DFT results

PBE0-D3(BJ)//ωB97X-D3(BJ) predicts that the gas-phase dissociative electron attachment e⁻ + SrMe2 → SrMe + CH3⁻ (remark: not checked against measurements) has a thermodynamic threshold energy at 0 K of 1.96 eV.
ωB97M-V//ωB97X-D3(BJ) predicts that the gas-phase dissociative ionization e⁻ + OsH2 → OsH⁺ + H + 2 e⁻ (remark: not checked against measurements) has a thermodynamic threshold energy at 0 K of 11.06 eV.
ωB97M-V//ωB97X-D3(BJ) predicts that the gas-phase dissociative electron attachment e⁻ + MnCl(CO)5 → MnCl(CO)4⁻ + CO (remark: not checked against measurements) has a thermodynamic threshold energy at 0 K of -1.03 eV.
ωB97M-V//ωB97X-D3(BJ) gives the gas-phase dissociative electron attachment e⁻ + Cu(OH)(dmap) → Cu(dmap) + OH⁻ (dmap: 1-dimethylamino-2-propoxo) (remark: not checked against measurements) a thermodynamic threshold energy at 0 K of 1.58 eV.
ωB97M-V//ωB97X-D3(BJ) predicts that the gas-phase dissociative ionization e⁻ + Mo(iPr)F5 → MoF5⁺ + iPr + 2 e⁻ (remark: not checked against measurements) has a thermodynamic threshold energy at 0 K of 11.21 eV.
B2GP-PLYP-D3(BJ)//ωB97X-D3(BJ) gives the gas-phase dissociative electron attachment e⁻ + GeMe3(OAc) → GeMe3⁻ + OAc (remark: not checked against measurements) a thermodynamic threshold energy at 0 K of 3.31 eV.
PBE0-D3(BJ)//ωB97X-D3(BJ) gives the gas-phase dissociative ionization e⁻ + SiH2MeCl → SiH2Cl + CH3⁺ + 2 e⁻ (remark: not checked against measurements) a thermodynamic threshold energy at 0 K of 13.74 eV.
PBE0-D3(BJ)//ωB97X-D3(BJ) gives the gas-phase dissociative electron attachment e⁻ + TiCl4(PMe3) → TiCl4⁻ + PMe3 (remark: not checked against measurements) a thermodynamic threshold energy at 0 K of -1.88 eV.
PBE0-D3(BJ)//ωB97X-D3(BJ) gives the gas-phase dissociative ionization e⁻ + IF6 → IF5 + F⁺ + 2 e⁻ (remark: not checked against measurements) a thermodynamic threshold energy at 0 K of 18.57 eV.
ωB97M-V//ωB97X-D3(BJ) predicts that the gas-phase ion-pair formation e⁻ + IrS → Ir⁺ + S⁻ + e⁻ (remark: not checked against measurements; includes a large, rough spin-orbit shift; a ground state's spin is unsure) has a thermodynamic threshold energy at 0 K of 10.79 eV.
ωB97M-V//ωB97X-D3(BJ) gives the gas-phase dissociative electron attachment e⁻ + BCl2(Me-amd) → BCl(Me-amd) + Cl⁻ (Me-amd: N,N'-dimethylacetamidinato) (remark: not checked against measurements) a thermodynamic threshold energy at 0 K of 0.91 eV.
B2GP-PLYP-D3(BJ)//ωB97X-D3(BJ) predicts that the gas-phase dissociative ionization e⁻ + SiMe(NCO) → Si(NCO) + CH3⁺ + 2 e⁻ (remark: not checked against measurements) has a thermodynamic threshold energy at 0 K of 12.81 eV.
CCSD(T)//ωB97X-D3(BJ) gives the gas-phase dissociative electron attachment e⁻ + SrCp → Sr + Cp⁻ (remark: not checked against measurements) a thermodynamic threshold energy at 0 K of 1.16 eV.
CCSD(T)//ωB97X-D3(BJ) gives the dissociative (e,2e) ionization of gas-phase (SiF3)2O to SiF3⁺ and neutral SiF3O (parent molecule: hexafluorodisiloxane) (remark: not checked against measurements) a thermodynamic threshold energy at 0 K of 15.61 eV.
r²SCAN-D4//ωB97X-D3(BJ) gives the gas-phase dissociative electron attachment e⁻ + ZnMe2(SMe2) → ZnMe(SMe2)⁻ (as loosely held pieces) + CH3 (remark: not checked against measurements) a thermodynamic threshold energy at 0 K of 2.22 eV.
ωB97M-V//ωB97X-D3(BJ) gives the fragmentation of gaseous CF3COOH into CF3 and HOCO⁻ upon electron capture (parent molecule: trifluoroacetic acid) (remark: not checked against measurements) a thermodynamic threshold energy at 0 K of 2.41 eV.
CCSD(T)//ωB97X-D3(BJ) predicts that the gas-phase reaction e + NbOBr → NbBr + O⁺ + 2e (remark: not checked against measurements; a large triples correction) has a thermodynamic threshold energy at 0 K of 21.18 eV.
ωB97M-V//ωB97X-D3(BJ) predicts that the gas-phase dissociative ionization e⁻ + Rh(Me-amd)(C2H4) → Rh(C2H4)⁺ + Me-amd + 2 e⁻ (Me-amd: N,N'-dimethylacetamidinato) (remark: not checked against measurements) has a thermodynamic threshold energy at 0 K of 10.07 eV.
r²SCAN-D4//ωB97X-D3(BJ) predicts that the gas-phase ion-pair formation e⁻ + SiCp → Si⁺ + Cp⁻ + e⁻ (remark: not checked against measurements) has a thermodynamic threshold energy at 0 K of 9.66 eV.
B2GP-PLYP-D3(BJ)//ωB97X-D3(BJ) gives the gas-phase dissociative electron attachment e⁻ + WEtF5 → WF5⁻ + C2H5 (remark: not checked against measurements) a thermodynamic threshold energy at 0 K of -0.29 eV.
PBE0-D3(BJ)//ωB97X-D3(BJ) gives the gas-phase dissociative electron attachment e⁻ + Nb(NtBu)H → Nb(NtBu) + H⁻ (remark: not checked against measurements) a thermodynamic threshold energy at 0 K of 2.10 eV.
B2GP-PLYP-D3(BJ)//ωB97X-D3(BJ) gives the gas-phase dissociative ionization e⁻ + BMe(NH2) → BMe + NH2⁺ + 2 e⁻ (remark: not checked against measurements) a thermodynamic threshold energy at 0 K of 15.72 eV.
ωB97M-V//ωB97X-D3(BJ) gives the gas-phase reaction e + GaO2 → GaO + O⁺ + 2e (remark: not checked against measurements) a thermodynamic threshold energy at 0 K of 16.73 eV.
CCSD(T)//ωB97X-D3(BJ) predicts that the gas-phase dissociative electron attachment e⁻ + Nb(NtBu)H3 → Nb(NtBu)H2 + H⁻ (remark: not checked against measurements; some of this molecule's thresholds have a large triples correction) has a thermodynamic threshold energy at 0 K of 2.36 eV.
B2GP-PLYP-D3(BJ)//ωB97X-D3(BJ) gives the gas-phase dissociative ionization e⁻ + SiH3(NiPr2) → SiH3 + NiPr2⁺ (rearranged) + 2 e⁻ (remark: not checked against measurements) a thermodynamic threshold energy at 0 K of 8.78 eV.
CCSD(T)//ωB97X-D3(BJ) predicts that the gas-phase dissociative ionization e⁻ + InCl(NMe2) → InCl + NMe2⁺ + 2 e⁻ (remark: not checked against measurements; a ground state's spin is unsure; the ion is taken intact, though it has a lower isomer) has a thermodynamic threshold energy at 0 K of 9.44 eV.
B2GP-PLYP-D3(BJ)//ωB97X-D3(BJ) predicts that the gas-phase dissociative ionization e⁻ + Al(NCO)2 → Al(NCO) + NCO⁺ + 2 e⁻ (remark: not checked against measurements) has a thermodynamic threshold energy at 0 K of 15.08 eV.
CCSD(T)//ωB97X-D3(BJ) predicts that the gas-phase dissociative electron attachment e⁻ + SiH2(NEtMe) → SiH(NEtMe) + H⁻ (remark: not checked against measurements) has a thermodynamic threshold energy at 0 K of 1.38 eV.
PBE0-D3(BJ)//ωB97X-D3(BJ) gives the HfCl3 + I⁻ channel of DEA to gaseous HfCl3I (remark: not checked against measurements) a thermodynamic threshold energy at 0 K of 0.73 eV.
PBE0-D3(BJ)//ωB97X-D3(BJ) gives the gas-phase ion-pair formation e⁻ + B(CH2Ph)Cl2 → B(CH2Ph)Cl⁺ (rearranged) + Cl⁻ + e⁻ (remark: not checked against measurements) a thermodynamic threshold energy at 0 K of 7.82 eV.
r²SCAN-D4//ωB97X-D3(BJ) gives the gas-phase dissociative ionization e⁻ + TiCpH3 → TiCpH2⁺ (rearranged) + H + 2 e⁻ (remark: not checked against measurements) a thermodynamic threshold energy at 0 K of 8.81 eV.
B2GP-PLYP-D3(BJ)//ωB97X-D3(BJ) predicts that the gas-phase dissociative ionization e⁻ + ZrCpMe → ZrCp⁺ + CH3 + 2 e⁻ (remark: not checked against measurements) has a thermodynamic threshold energy at 0 K of 8.48 eV.